MgZn2MoN4 in I-42m, #121; r2SCAN; distance between the nearest molybdenum and nitrogen atoms: 1.86 Å; distance between the nearest zinc and nitrogen atoms: 2.03 Å; distance between the nearest magnesium and nitrogen atoms: 2.09 Å
NaSrYCl6 in P-31c, #163; r²SCAN+rVV10; distance between the nearest yttrium and chlorine atoms: 2.64 Å; distance between the nearest sodium and chlorine atoms: 2.84 Å; distance between the nearest strontium and chlorine atoms: 2.88 Å
Pb2HIO6 in P1, #1; r2SCAN; distance between the nearest hydrogen and oxygen atoms: 0.98 Å; distance between the nearest iodine and oxygen atoms: 1.83 Å; distance between the nearest lead and oxygen atoms: 2.45 Å
Cu2O3 in Cmmm, #65; r2SCAN; distance between the nearest copper and oxygen atoms: 1.81 Å
CsAgPuCl5 in C2/c, #15; r²SCAN+rVV10; distance between the nearest silver and chlorine atoms: 2.58 Å; distance between the nearest plutonium and chlorine atoms: 2.70 Å; distance between the nearest cesium and chlorine atoms: 3.39 Å
Sr2SmPaO6 in P21/c, #14; r2SCAN; distance between the nearest protactinium and oxygen atoms: 2.17 Å; distance between the nearest samarium and oxygen atoms: 2.33 Å; distance between the nearest strontium and oxygen atoms: 2.50 Å
Sr2Pd3Ga4Sn in P-4m2, #115; r2SCAN; distance between the nearest palladium and gallium atoms: 2.53 Å; distance between the nearest gallium and tin atoms: 2.72 Å; distance between the nearest strontium and gallium atoms: 3.32 Å
C14H19CrNO2S2 in P-1, #2; r²SCAN+rVV10; distance between the nearest hydrogen and carbon atoms: 1.08 Å; distance between the nearest carbon and oxygen atoms: 1.16 Å; distance between the nearest nitrogen and carbon atoms: 1.33 Å; distance between the nearest carbon and sulfur atoms: 1.71 Å; distance between the nearest chromium and carbon atoms: 1.81 Å
Ca3Al2Ge3 in Pnma, #62; r2SCAN; distance between the nearest aluminum and germanium atoms: 2.54 Å; distance between the nearest calcium and germanium atoms: 3.00 Å
Sc2NiPt2 in Immm, #71; r2SCAN; distance between the nearest nickel and platinum atoms: 2.51 Å; distance between the nearest scandium and platinum atoms: 2.71 Å
layered perovskite RbLaNb2O7 in Imma, #74; r2SCAN; distance between the nearest niobium and oxygen atoms: 1.77 Å; distance between the nearest lanthanum and oxygen atoms: 2.35 Å; distance between the nearest rubidium and oxygen atoms: 2.91 Å
CaYCuSe3 in Cmcm, #63; r2SCAN; distance between the nearest copper and selenium atoms: 2.43 Å; distance between the nearest yttrium and selenium atoms: 2.85 Å; distance between the nearest calcium and selenium atoms: 2.99 Å
LaFeCo3B in P6/mmm; r2SCAN; distance between the nearest cobalt and boron atoms: 2.06 Å; distance between the nearest iron and cobalt atoms: 2.47 Å; distance between the nearest lanthanum and cobalt atoms: 2.95 Å; distance between the nearest lanthanum and iron atoms: 2.99 Å
Rb3CeF7 in Cm, #8; r2SCAN; distance between the nearest cerium and fluorine atoms: 2.22 Å; distance between the nearest rubidium and fluorine atoms: 2.74 Å
CsLiPaSe3 in Cmcm, #63; r²SCAN+rVV10; distance between the nearest lithium and selenium atoms: 2.53 Å; distance between the nearest protactinium and selenium atoms: 2.87 Å; distance between the nearest cesium and selenium atoms: 3.62 Å
Sr2ScRh4Sn3 in P-4m2; r2SCAN; distance between the nearest rhodium and tin atoms: 2.62 Å; distance between the nearest scandium and rhodium atoms: 2.69 Å; distance between the nearest strontium and tin atoms: 3.39 Å
C10H20N2O6 in P21/c, #14; r²SCAN+rVV10; distance between the nearest hydrogen and nitrogen atoms: 1.04 Å; distance between the nearest carbon and hydrogen atoms: 1.09 Å; distance between the nearest carbon and oxygen atoms: 1.25 Å
Zr2CSe MAX phase in P63/mmc; r2SCAN; distance between the nearest zirconium and carbon atoms: 2.34 Å; distance between the nearest zirconium and selenium atoms: 2.79 Å
Mg3Ag5 in P4/mmm, #123; r2SCAN; distance between the nearest magnesium and silver atoms: 2.83 Å
TlPu(SO4)2 in C2/m, #12; r2SCAN; distance between the nearest sulfur and oxygen atoms: 1.45 Å; distance between the nearest plutonium and oxygen atoms: 2.38 Å; distance between the nearest thallium and oxygen atoms: 2.96 Å
CaLaPd4Ge2 in P-6m2; r2SCAN; distance between the nearest palladium and germanium atoms: 2.59 Å; distance between the nearest calcium and palladium atoms: 2.98 Å; distance between the nearest lanthanum and palladium atoms: 3.07 Å
AsTe in P-3m1, #164; r²SCAN+rVV10; As–As nearest-neighbor distance: 2.62 Å; distance between the nearest arsenic and tellurium atoms: 2.82 Å
K3Y2ScO6 in C2/m, #12; r2SCAN; distance between the nearest scandium and oxygen atoms: 2.18 Å; distance between the nearest yttrium and oxygen atoms: 2.29 Å; distance between the nearest potassium and oxygen atoms: 2.72 Å
SrMgAlSn2 in I-4m2, #119; r2SCAN; distance between the nearest aluminum and tin atoms: 2.86 Å; distance between the nearest magnesium and tin atoms: 2.86 Å; distance between the nearest strontium and tin atoms: 3.56 Å